According to r2SCAN+rVV10, Ag(111)-supported Ru6 cluster (lowest-energy flat-lying configuration) has a smallest Ru-Ru separation within the cluster of 2.26 Å, a minimum distance to surface Ag atoms of 2.62 Å, a total Bader charge of the cluster of 0.10 e, a Σm_Hirshfeld over the cluster atoms (spin only) of 4.4 Bohr magnetons and an energy to detach the cluster from the support with its shape held frozen (positive if bound) of 9.33 eV.
At the r2SCAN+rVV10 level, a 4-atom Ru cluster on monolayer MoS2 (lowest heaped or upright form) shows a smallest Ru-Ru separation within the cluster of 2.45 Å, a minimum distance to surface S atoms of 2.18 Å, a total Bader charge of the cluster of 0.84 e, a Σm_Hirshfeld over the cluster atoms (spin only) of 1.6 Bohr magnetons and an energy to detach the cluster from the support with its shape held frozen (positive if bound) of 5.70 eV.
According to DFT-PBEsol, Ru_3 supported on bare W₂N(001) with the tetragonal β-Mo₂N structure (lowest-energy flat-lying configuration) (remark: the surface is metastable, as it has a lower form) has a smallest Ru-Ru separation within the cluster of 2.61 Å, a minimum distance to surface N atoms of 1.94 Å, a total Bader charge of the cluster of -1.24 e, a Σm_Hirshfeld over the cluster atoms (spin only) of 0.0 Bohr magnetons and an energy to detach the cluster from the support with its shape held frozen (positive if bound) of 14.47 eV.
According to DFT-PBEsol, Ru_6 cluster on the clean Ta-terminated θ-TaN(0001) surface (lowest in energy among the heaped or upright isomers) has a smallest Ru-Ru separation within the cluster of 2.34 Å, a minimum distance to surface Ta atoms of 2.43 Å, a total Bader charge of the cluster of -2.87 e, a Σm_Hirshfeld over the cluster atoms (spin only) of 0.0 Bohr magnetons and an energy to detach the cluster from the support with its shape held frozen (positive if bound) of 22.99 eV.
According to r2SCAN+rVV10, the Ru_3 cluster on a 1T-HfS₂ monolayer (lowest-energy flat-lying configuration) has a smallest Ru-Ru separation within the cluster of 3.09 Å, a minimum distance to surface S atoms of 2.23 Å, a total Bader charge of the cluster of 0.04 e, a Σm_Hirshfeld over the cluster atoms (spin only) of 1.5 Bohr magnetons and an energy to detach the cluster from the support with its shape held frozen (positive if bound) of 11.33 eV.
At the r2SCAN+rVV10 level, a cluster of 3 ruthenium atoms on adsorbate-free CoSi₂(111) whose surface is a Si-Co-Si trilayer (lowest-energy flat-lying configuration) (remark: the flat form isn't level) shows a smallest Ru-Ru separation within the cluster of 2.55 Å, a minimum distance to surface Si atoms of 2.33 Å, a total Bader charge of the cluster of -1.55 e, a Σm_Hirshfeld over the cluster atoms (spin only) of 1.4 Bohr magnetons and an energy to detach the cluster from the support with its shape held frozen (positive if bound) of 14.57 eV.
At the r2SCAN+rVV10 level, a 4-atom Ru cluster on TiN(111), with a full layer of O in the places of the next N, and H on one O in three (lowest in energy among the heaped or upright isomers) (remark: its magnetic state differs between methods; an idealized termination) shows a smallest Ru-Ru separation within the cluster of 2.25 Å, a minimum distance to surface O atoms of 2.04 Å, a total Bader charge of the cluster of 0.55 e, a Σm_Hirshfeld over the cluster atoms (spin only) of 6.8 Bohr magnetons and an energy to detach the cluster from the support with its shape held frozen (positive if bound) of 2.83 eV.
According to r2SCAN+rVV10, Ru_2 on clean monoclinic ZrO₂(1̄11) (lowest-energy flat-lying configuration) has a smallest Ru-Ru separation within the cluster of 2.38 Å, a minimum distance to surface O atoms of 2.00 Å, a total Bader charge of the cluster of 0.24 e, a Σm_Hirshfeld over the cluster atoms (spin only) of 2.0 Bohr magnetons and an energy to detach the cluster from the support with its shape held frozen (positive if bound) of 4.21 eV.
At the r2SCAN+rVV10 level, a 2-atom Ru cluster adsorbed on F-passivated Si(100)-2×1, one F bonded to every dimer atom (putative ground state, reactive adsorption included) (remark: an atom lies within the surface; it reacts with the surface, and a lower structure may well be missing) shows a smallest Ru-Ru separation within the cluster of 3.11 Å, a minimum distance to surface Si atoms of 2.26 Å, a total Bader charge of the cluster of -2.04 e, a Σm_Hirshfeld over the cluster atoms (spin only) of 0.0 Bohr magnetons and an energy to detach the cluster from the support with its shape held frozen (positive if bound) of 9.28 eV.
According to r2SCAN+rVV10, Ru_2 cluster on monolayer WSe₂ (lowest in energy among the heaped or upright isomers) has a smallest Ru-Ru separation within the cluster of 2.28 Å, a minimum distance to surface Se atoms of 2.42 Å, a total Bader charge of the cluster of 0.21 e, a Σm_Hirshfeld over the cluster atoms (spin only) of 5.0 Bohr magnetons and an energy to detach the cluster from the support with its shape held frozen (positive if bound) of 1.85 eV.
At the DFT-PBEsol level, a 6-atom Ru cluster on Ti(0001) (lowest flat-lying form) (remark: the program warned about an electronic state; the slab's magnetism may be an artefact) shows a smallest Ru-Ru separation within the cluster of 2.79 Å, a minimum distance to surface Ti atoms of 2.33 Å, a Σm_Hirshfeld over the cluster atoms (spin only) of 0.0 Bohr magnetons and an energy to detach the cluster from the support with its shape held frozen (positive if bound) of 35.82 eV.
At the r2SCAN+rVV10 level, the Ru_6 cluster on a 1T-PtSe₂ monolayer (lowest in energy among the heaped or upright isomers) shows a smallest Ru-Ru separation within the cluster of 2.21 Å, a minimum distance to surface Se atoms of 2.35 Å, a total Bader charge of the cluster of 0.78 e, a Σm_Hirshfeld over the cluster atoms (spin only) of 0.8 Bohr magnetons and an energy to detach the cluster from the support with its shape held frozen (positive if bound) of 6.74 eV.